compound	space group	system	method	remark	result
CsLuCdTe3	Cmcm, No. 63	-	HSE06 hybrid DFT	-	theoretical band-gap energy 2.3 eV
Sc5SiTe5	C2/m	face: (0 0 1)	r2SCAN meta-GGA	-	γ_(001) for the most stable termination 0.52 J/m^2; electron work function ϕ of the (001) facet in its energetically favoured termination 4.51 eV
YRhIn	P-62m, No. 189	-	r2SCAN meta-GGA	-	atomic volume 21 Å³/atom
Pb8Sn7WTe16	Cm, No. 8	-	r²SCAN+rVV10	the magnetic order is undecided	largest atom-resolved magnetic moment 2.27 μ_B; magnetization 0.04 T; unsigned degree of spin polarisation at EF 86 %; E(lowest non-FM order) − E(FM) 3 meV per magnetic atom
galena (PbS)	-	fluorine interstitial (F_i)	the study of a defect (r²SCAN+rVV10, against HSE06's band edges)	-	E_form (mid-gap Fermi level, growth conditions favoring the defect) 0.50 eV; interstitial E_f at EF = Eg/2 (elemental chemical potential) -2.71 eV
pyrite-type MgTe2	Pa-3	-	r2SCAN meta-GGA	-	ΔEf -0.7 eV per atom
Sr3Ac2Sn4	P21/c	-	r²SCAN+rVV10	-	K0 41 GPa
Tl24MgHg7Br40	I-4m2	-	HSEsol	-	ΔEf -0.8 eV per atom
Pb3GeTe4	Pm-3m, No. 221	-	G0W0@r²SCAN	-	theoretical Eg^QP (G₀W₀) 0.74 eV
Ca2Pt6Ge	C2/m, No. 12	-	r2SCAN meta-GGA	-	atomic volume 18 Å³/atom
Pb3Bi2Po2S4	R-3m, No. 166	-	r²SCAN+rVV10	-	K0 42 GPa
Sc4Ti3O12	P-1	-	r2SCAN meta-GGA	-	atomic volume 11 Å³/atom
Nb5In2	C2/m, No. 12	-	r²SCAN+rVV10	-	shear modulus 56 GPa; Young's modulus 151 GPa
Hf6Ni8Be15	Fm-3m, No. 225	-	DFT (PBEsol)	-	atomic volume 11 Å³/atom
Fe2Pt3Al	P4/mmm	neutral Fe vacancy, Fe-rich	r2SCAN meta-GGA	-	formation energy E_f 1.3 eV
TaGa	P4/mmm, No. 123	-	r2SCAN meta-GGA	-	net magnetic moment μ 0.0 μB per atom
KBS2	R-3c, No. 167	-	r²SCAN+rVV10	-	net magnetic moment μ 0.0 μB per atom
YGa2	P6/mmm	(11-22) surface	r²SCAN+rVV10	-	γ_surf 1.4 J/m^2
chalcopyrite CuGaTe2 (110) surface	-	-	RPBE	on (110), C next to Ga, O to Ga and Te	RPBE energy barrier for dissociative chemisorption of CO2(g) 2.664 eV; RPBE transition-state energy for CO2 dissociation 2.66 eV
Zr2C	P-3m1, No. 164	spin-restricted	r2SCAN meta-GGA	-	atomic volume 17 Å³/atom
AuGeTe	P-3m1, No. 164	-	r²SCAN+rVV10	-	net magnetic moment μ 0.0 μB per atom
LiSbTe2 (10-14) surface	R-3m, No. 166	-	r²SCAN+rVV10	-	γ_surf 0.3 J/m^2
Ta5W11	Pm, No. 6	-	r²SCAN+rVV10	-	ΔEf -0.1 eV per atom
CaZn2F6	Pbcn, No. 60	-	r²SCAN+rVV10	-	net magnetic moment μ 0.0 μB per atom
CoRh18Zn10B8	P4/mbm, No. 127	-	r2SCAN meta-GGA	-	shear modulus 85 GPa; Young's modulus 226 GPa
ZnInAlO4 (11-20) surface	R3m, No. 160	-	r2SCAN meta-GGA	-	γ_surf 1.3 J/m^2
Cu3In2GaSe6	C2, No. 5	vanadium substituting for copper	the study of a defect (r²SCAN, along one configuration coordinate)	-	FWHM of the defect emission band at 300 K 0.25 eV; defect electron-phonon coupling strength (Huang-Rhys S) 11.7
SNAS (Sr3Al3NbSi2O14)	-	(10-10)-oriented surface	the study of adsorption in HSE06+D4 (starting from r²SCAN's structures)	-	HSE06-D4 adsorption energy of CO -0.38 eV
CaCu4P2	P42/mnm, No. 136	-	r2SCAN meta-GGA	-	shear modulus 61 GPa; Young's modulus 156 GPa
La2CuGe6	Amm2, No. 38	-	r2SCAN meta-GGA	-	net magnetic moment μ 0.0 μB per atom
Ag2CdSiTeSe3	Cm, No. 8	zinc substituting for silicon (ZnSi)	the study of a defect (r²SCAN+rVV10, against HSE06's band edges)	-	E_form (mid-gap Fermi level, growth conditions favoring the defect) 1.00 eV
ZnAl2GeN4	Pmn21, No. 31	-	r²SCAN+rVV10	-	K0 202 GPa